Simulation summary

Q: What does r²SCAN on HSE06 geometries give for Re on Sn's site in rutile SnO2 in P42/mnm (charge +2, spin 1/2, about D2h symmetry, nucleus: Sn with 6 O at 2.04 to 2.14 Å, 3.22 Å from the atom with the most spin, mean of 2 alike) (remark: the isotropic part lacks core polarization)?
A: The isotropic ¹¹⁹Sn hyperfine coupling a is -1163 MHz and the axial ¹¹⁹Sn hyperfine coupling b (A∥ = a + 2b) is -21.9 MHz.